Computed values

[r2SCAN-D4//ωB97X-D3(BJ)] the gas-phase dissociative ionization e⁻ + Nb(NH2)2 → Nb(NH2) + NH2⁺ + 2 e⁻ (remark: not checked against measurements): reaction threshold energy from thermochemistry at 0 K = 14.90 eV
[CCSD(T)//ωB97X-D3(BJ)] the gas-phase ion-pair formation e⁻ + Mo(CO)(N2) → Mo(N2)⁻ + CO⁺ + e⁻ (remark: not checked against measurements; a ground state's spin is unsure): reaction threshold energy from thermochemistry at 0 K = 14.29 eV
[B2GP-PLYP-D3(BJ)//ωB97X-D3(BJ)] gas-phase dissociative electron attachment e⁻ + LaH(vinyl)2 → LaH(vinyl)⁻ + C2H3 (remark: not checked against measurements): reaction threshold energy from thermochemistry at 0 K = 2.74 eV
[ωB97M-V//ωB97X-D3(BJ)] gas-phase dissociative ionization e⁻ + BH2(OiPr) → BH(OiPr) + H⁺ + 2 e⁻ (remark: not checked against measurements): reaction threshold energy from thermochemistry at 0 K = 17.91 eV
[ωB97M-V//ωB97X-D3(BJ)] the gas-phase dissociative ionization e⁻ + InCl(OtBu) → InCl + OtBu⁺ (rearranged) + 2 e⁻ (remark: not checked against measurements): reaction threshold energy from thermochemistry at 0 K = 6.97 eV
[PBE0-D3(BJ)//ωB97X-D3(BJ)] SF(g) + e⁻ → S(g) + F⁻(g) (remark: not checked against measurements): reaction threshold energy from thermochemistry at 0 K = 0.41 eV
[r2SCAN-D4//ωB97X-D3(BJ)] the gas-phase dissociative electron attachment e⁻ + YI2 → YI⁻ + I (remark: not checked against measurements; includes a large, rough spin-orbit shift): reaction threshold energy from thermochemistry at 0 K = 2.75 eV
[ωB97M-V//ωB97X-D3(BJ)] appearance of H⁺ from gaseous C2H3 under electron impact (co-products: CH2C + 2 e⁻), parent molecule: vinyl radical (remark: not checked against measurements): reaction threshold energy from thermochemistry at 0 K = 16.69 eV
[CCSD(T)//ωB97X-D3(BJ)] appearance of F⁺ from gaseous WF3(OH) under electron impact (co-products: WF2(OH) + 2 e⁻) (remark: not checked against measurements; a ground state's spin is unsure): reaction threshold energy from thermochemistry at 0 K = 22.84 eV
[B2GP-PLYP-D3(BJ)//ωB97X-D3(BJ)] formation of [GeCl3]⁻ together with rearranged [SiH3O]⁺ by electron impact on GeCl3(OSiH3)(g) (remark: not checked against measurements): reaction threshold energy from thermochemistry at 0 K = 6.74 eV
[PBE0-D3(BJ)//ωB97X-D3(BJ)] the gas-phase dissociative electron attachment e⁻ + BEt2Cl → BEt2 + Cl⁻ (remark: not checked against measurements): reaction threshold energy from thermochemistry at 0 K = 1.77 eV
[B2GP-PLYP-D3(BJ)//ωB97X-D3(BJ)] gas-phase dissociative electron attachment e⁻ + NiF(acac) → NiF + acac⁻, acac: acetylacetonato (remark: not checked against measurements): reaction threshold energy from thermochemistry at 0 K = 1.21 eV
[B2GP-PLYP-D3(BJ)//ωB97X-D3(BJ)] reaction Bi(OH)2(g) + e⁻ → Bi(OH)⁺(g) + OH(g) + 2e⁻ (remark: not checked against measurements): reaction threshold energy from thermochemistry at 0 K = 10.47 eV
[ωB97M-V//ωB97X-D3(BJ)] gas-phase DEA channel SiCl2(NH2)2 + e⁻ → SiCl2(NH2) + NH2⁻ (remark: not checked against measurements): reaction threshold energy from thermochemistry at 0 K = 4.15 eV
[CCSD(T)//ωB97X-D3(BJ)] gas-phase DEA pathway of TiCl2(OH)2 with TiCl2(OH)⁻ as the ionic fragment and OH as the neutral fragment (remark: not checked against measurements; a large triples correction; a structure keeps a stray imaginary mode): reaction threshold energy from thermochemistry at 0 K = 3.23 eV
[r2SCAN-D4//ωB97X-D3(BJ)] the gas-phase dissociative electron attachment e⁻ + PO(OMe) → P(OMe) + O⁻ (remark: not checked against measurements): reaction threshold energy from thermochemistry at 0 K = 5.52 eV
[PBE0-D3(BJ)//ωB97X-D3(BJ)] the gas-phase dissociative electron attachment e⁻ + RuCl2(CO) → RuCl(CO)⁻ + Cl (remark: not checked against measurements): reaction threshold energy from thermochemistry at 0 K = 0.98 eV
[CCSD(T)//ωB97X-D3(BJ)] gas-phase dissociative ionization e⁻ + PEt2 → PEt + C2H5⁺ + 2 e⁻ (remark: not checked against measurements): reaction threshold energy from thermochemistry at 0 K = 10.85 eV
[ωB97M-V//ωB97X-D3(BJ)] gas-phase electron-impact dissociative ionization e + SeOCl2 → SeOCl⁺ + Cl + 2e (remark: not checked against measurements): reaction threshold energy from thermochemistry at 0 K = 11.72 eV
[PBE0-D3(BJ)//ωB97X-D3(BJ)] the gas-phase dissociative ionization e⁻ + HfClBr → HfBr⁺ + Cl + 2 e⁻ (remark: not checked against measurements): reaction threshold energy from thermochemistry at 0 K = 12.13 eV
[ωB97M-V//ωB97X-D3(BJ)] gas-phase dissociative ionization e⁻ + Hf(NEt2)2 → Hf(NEt2)⁺ + NEt2 + 2 e⁻ (remark: not checked against measurements): reaction threshold energy from thermochemistry at 0 K = 9.48 eV
[B2GP-PLYP-D3(BJ)//ωB97X-D3(BJ)] gas-phase dissociative ionization e⁻ + P(tBu)Cl2 → P(tBu)Cl + Cl⁺ + 2 e⁻ (remark: not checked against measurements): reaction threshold energy from thermochemistry at 0 K = 16.30 eV
[B2GP-PLYP-D3(BJ)//ωB97X-D3(BJ)] gas-phase ion-pair formation e⁻ + MoO2Cl(OEt) → MoOCl(OEt)⁺ + O⁻ + e⁻ (remark: not checked against measurements): reaction threshold energy from thermochemistry at 0 K = 13.09 eV
[CCSD(T)//ωB97X-D3(BJ)] the gas-phase dissociative ionization e⁻ + SnH3I → SnH2I⁺ + H + 2 e⁻ (remark: not checked against measurements): reaction threshold energy from thermochemistry at 0 K = 10.64 eV